TaTi₂Si₂ (#127) was studied in r²SCAN, where its total magnetic moment per atom equals 0.0 Bohr magnetons per atom.
Y₅S₂ (#15) was studied in r²SCAN, where its total magnetic moment per atom equals 0.0 Bohr magnetons per atom.
Within PBEsol, CuHfSi₂ (#129) is found to have a total magnetic moment per atom of 0.0 Bohr magnetons per atom.
Within r²SCAN, Ti3O3N2 (Cmcm) is found to have a total magnetic moment per atom of 0.0 Bohr magnetons per atom.
Cu₂SiTe₂Se (#44) was studied in r2SCAN+rVV10, where its total magnetic moment per atom equals 0.0 Bohr magnetons per atom.
Within r²SCAN, VNa₂O₃ (#12) (remark: the magnetic order is undecided) is found to have a total magnetic moment per atom of 0.2 Bohr magnetons per atom.
Within r2SCAN+rVV10, InNb₂B (#194) is found to have a total magnetic moment per atom of 0.0 Bohr magnetons per atom.
Ga₂AgTb (#62) was studied in r2SCAN+rVV10 (remark: 4f moments left out), where its total magnetic moment per atom equals 0.0 Bohr magnetons per atom.
Within r2SCAN+U, NiAsO₃ (#1) is found to have a total magnetic moment per atom of 0.0 Bohr magnetons per atom.
Co₇Fe₃ (#123) was studied in r²SCAN, where its total magnetic moment per atom equals 2.2 Bohr magnetons per atom.
CuGa7Al8Sb16 (P1) was studied in HSEsol, where its total magnetic moment per atom equals 0.0 Bohr magnetons per atom.
cubic thallium(III) oxide was studied in r²SCAN, where its total magnetic moment per atom equals 0.0 Bohr magnetons per atom.